Simulation summary

compound; method; remark; adatom migration barrier for hopping in the most favourable direction [eV]
a single W adatom on Ru(0001) with Mg in a quarter of its top layer; r2SCAN+rVV10; "not checked against measurements; the slab's magnetism may be an artefact; the added element's arrangement is assumed"; 2.595